DFT results

Formula  Symmetry  System  Theory  Remark  Result
IrAl3  P63/mmc  Na3As-type structure, in shear on (11-20) along [1-100], other stresses relaxed  GGA-PBEsol  -  Cauchy shear stress at 17.5% shear strain 6.36 GPa; Cauchy shear stress at 18.4% shear strain 6.17 GPa; Cauchy shear stress at 19.2% shear strain 2.42 GPa; Cauchy shear stress at 21% shear strain 1.01 GPa
Ru  P63/mmc  in shear on (10-11) along [-12-10], other stresses relaxed  RPBE  -  Cauchy shear stress at 1.4% shear strain 2.54 GPa; Cauchy shear stress at 3.5% shear strain 6.32 GPa; Cauchy shear stress at 7% shear strain 12.2 GPa; Cauchy shear stress at 10.5% shear strain 17.1 GPa
titanium disilicide  Cmcm, No. 63  C49 (a < c < b), (001)/[100] shear system, other stresses relaxed  RPBE  past the first instability in r2SCAN  Cauchy shear stress at 17.5% shear strain 16.1 GPa; Cauchy shear stress at 21% shear strain 16.2 GPa; Cauchy shear stress at 24.5% shear strain 16.0 GPa; Cauchy shear stress at 28% shear strain 15.2 GPa
beryllium selenide  F-43m, No. 216  (111)[1-10] shear loading, all other σij = 0  GGA-PBEsol  -  Cauchy shear stress at 42% shear strain 9.32 GPa
InAs  F-43m  in shear on (001) along [100], other stresses relaxed  r²SCAN  past the peak, where the crystal may have given way  Cauchy shear stress at 31.5% shear strain 2.59 GPa
scandium trialuminide  Pm-3m, No. 221  L1₂, sheared along [110] on (001), normal and other shear stresses relaxed  RPBE  past the first instability in r2SCAN  Cauchy shear stress at 24.5% shear strain 10.3 GPa; Cauchy shear stress at 28% shear strain 10.6 GPa; Cauchy shear stress at 31.5% shear strain 10.4 GPa; Cauchy shear stress at 35% shear strain 9.57 GPa
Ni  Fm-3m  in shear on (001) along [110], other stresses relaxed  GGA-PBEsol  -  Cauchy shear stress at 1.4% shear strain 2.10 GPa; Cauchy shear stress at 3.5% shear strain 5.16 GPa; Cauchy shear stress at 7% shear strain 9.78 GPa; Cauchy shear stress at 10.5% shear strain 13.6 GPa; Cauchy shear stress at 14% shear strain 16.4 GPa
aluminum nitride  P63mc, No. 186  ordered B-for-Al substitution (1 per 2 Al sites), wurtzite structure, neutral AlBN2 supercell, space group Cm, B occupying complete (0001) planes, sheared on (10-10) along [-12-10], all other stress components relaxed  GGA-PBEsol  the cell distorts with no load, and only one orientation of that was followed; B has broken a bond, so the cell is no longer wurtzite  Cauchy shear stress at 15.8% shear strain 6.00 GPa; Cauchy shear stress at 17.5% shear strain 5.64 GPa
palladium  Fm-3m, No. 225  (111)[-1-12] shear loading, all other σij = 0  RPBE  past the first instability in r2SCAN  Cauchy shear stress at 31.5% shear strain 5.95 GPa
aluminum antimonide  F-43m, No. 216  (111)[-1-12] shear loading, all other σij = 0  GGA-PBEsol  -  Cauchy shear stress at 1.4% shear strain 0.34 GPa; Cauchy shear stress at 3.5% shear strain 0.88 GPa; Cauchy shear stress at 7% shear strain 1.83 GPa; Cauchy shear stress at 10.5% shear strain 2.85 GPa; Cauchy shear stress at 14% shear strain 3.90 GPa; Cauchy shear stress at 17.5% shear strain 4.90 GPa
zirconium mononitride  Fm-3m, No. 225  (110)[1-10] shear with a fixed superimposed hydrostatic pressure of 4 GPa, other stresses relaxed to their hydrostatic values, stress and strain in excess of the hydrostatic preload  r²SCAN  past the first instability in r2SCAN  Cauchy shear stress at 14% shear strain 27.1 GPa; Cauchy shear stress at 17.5% shear strain 28.8 GPa; Cauchy shear stress at 21% shear strain 29.0 GPa; Cauchy shear stress at 24.5% shear strain 27.9 GPa
palladium monosilicide  Pnma, No. 62  MnP structure with b < a < c, sheared on the (010) plane in the [100] direction, remaining stresses relaxed to zero  GGA-PBEsol  -  Cauchy shear stress at 19.1% shear strain 9.95 GPa; Cauchy shear stress at 21% shear strain 9.87 GPa; Cauchy shear stress at 24.5% shear strain 9.38 GPa
molybdenum phosphide  P-6m2, No. 187  WC-type phase, under pure shear stress on (0001) along [1-100]  GGA-PBEsol  -  Cauchy shear stress at 1.4% shear strain 2.57 GPa; Cauchy shear stress at 3.5% shear strain 6.36 GPa; Cauchy shear stress at 7% shear strain 12.3 GPa; Cauchy shear stress at 10.5% shear strain 17.5 GPa; Cauchy shear stress at 14% shear strain 21.2 GPa; Cauchy shear stress at 17.5% shear strain 23.0 GPa
niobium mononitride  Fm-3m, No. 225  (001)[100] shear loading, all other σij = 0  GGA-PBEsol  in r2SCAN the structure is unstable, or nearly so, even before it's strained  Cauchy shear stress at 12.2% shear strain 7.96 GPa; Cauchy shear stress at 14% shear strain 7.24 GPa
lithium fluoride  Fm-3m, No. 225  (111)[11-2] shear loading, all other σij = 0  r²SCAN  -  Cauchy shear stress at 1.4% shear strain 0.76 GPa; Cauchy shear stress at 3.5% shear strain 1.87 GPa; Cauchy shear stress at 7% shear strain 3.83 GPa; Cauchy shear stress at 10.5% shear strain 5.67 GPa; Cauchy shear stress at 14% shear strain 7.33 GPa; Cauchy shear stress at 17.5% shear strain 8.75 GPa
Rh2Si  Pnma, No. 62  Co2Si structure with b < a < c, sheared on the (010) plane in the [001] direction, remaining stresses relaxed to zero  RPBE  -  Cauchy shear stress at 17.5% shear strain 8.47 GPa; Cauchy shear stress at 21% shear strain 8.81 GPa; Cauchy shear stress at 24.5% shear strain 8.98 GPa
copper  Fm-3m, No. 225  (111)[1-10] shear loading, all other σij = 0  r²SCAN  -  Cauchy shear stress at 17.5% shear strain 2.33 GPa